DFT results

1. Zr4FeN2 [Cmcm], no spin: r²SCAN (remark: doubtful: it includes the strain energy of another functional's geometry) E − EFM (reference started ferromagnetic) 72.01 meV per Fe atom
2. Cs2FeF6 [P-3m1], spins alternating (0001) planes: LDA (remark: doubtful: it includes the strain energy of another functional's geometry) E − EFM (reference started ferromagnetic) -65.20 meV per Fe atom
3. Fe2Si [P-3m1], no spin: OFR2 (remark: doubtful: it includes the strain energy of another functional's geometry) E − EFM (reference started ferromagnetic) 268.8 meV per Fe atom
4. Ta2WFe [P4/mmm], spins alternating (001) planes: BLYP+SOC (remark: doubtful: it includes the strain energy of another functional's geometry) E − EFM (reference started ferromagnetic) 6.17 meV per Fe atom